hexagonal GaN, F_i–Mn_Ga center, charge +2, spin 1/2, about Cs symmetry, nucleus: Mn with 4 N at 1.56 to 1.90 Å, part of the defect and with the most spin by HSE06 (remark: transition-metal guests' couplings missed their lab check; may be spin-contaminated; the orbital term is left out, and may be large) -> principal ⁵⁵Mn hyperfine value (smallest in size) 5.09 MHz, principal ⁵⁵Mn hyperfine value (middle in size) 86.9 MHz, principal ⁵⁵Mn hyperfine value (largest in size) -233 MHz, core-polarization part of the isotropic ⁵⁵Mn hyperfine coupling -413 MHz
GaAs(110) surface with each top-layer Ga capped by one OH and each top-layer As by one H, band of the antisymmetric Si-C stretch of CH3 bonded to Si (mixed with the rock of CH3 bonded to Si; 2 modes per cell) at the reacting site after the step O-H* + SiMe3(NMe2) → O-SiMe3* + HNMe2, 1.4 nm² cell by r2SCAN+rVV10 (remark: the product may have lower forms) -> harmonic wavenumber of the band's lowest mode 678 cm-1, harmonic wavenumber of the band's highest mode 689 cm-1
Ni2Al3 (P-3m1), Br_i center, Br takes a site of Ni and pushes that atom out, under 1 bar of Br2, if no compound forms by r²SCAN (remark: not checked against measurements; the lowest interstitial has a host atom off its site, which may take a high barrier to reach) -> log10 of the solubility in Br atoms per host atom (100 °C) -50.4, log10 of the solubility in Br atoms per host atom (400 °C) -29.8, log10 of the solubility in Br atoms per host atom (800 °C) -20.1
aqueous conversion of [Zr(HPO4)(OH)(H2O)4]⁺ (pentagonal bipyramidal, singlet, ligand bound by 2 phosphoryl O, protonated at phosphoryl O) to [Zr(H2PO4)(OH)2(H2O)4]⁺ (capped trigonal prismatic, singlet, ligand bound by 1 phosphoryl O, protonated at phosphoryl O ×2), balanced by liquid water; ligand, in any protonation state: phosphate by ωB97M-V/SMD//B3LYP-D4 with 12 explicit outer waters and a learned potential's vibrations (remark: not checked against measurements; unsure by about 10 kJ/mol) -> standard Gibbs energy change at 25 °C 15.0 kJ/mol